Simulation summary

A Hf atom (bonded to 6 O at 2.01 to 2.25 Å and 1 F at 2.20 Å; bonded to the added F; 0.2 Å into the amorphous HfO2 from the interface) at an O vacancy with added 2 F (charge +2; 1.5 Å into the amorphous HfO2 from the interface) in a stack of bilayer of a-HfO2 on top of a-InGa3Zn2O8 was studied in HSE (remark: one small model of the interface; includes a wider rearrangement of the stack), where its IAO atomic charge of hafnium in the electronic ground state equals 1.54 e.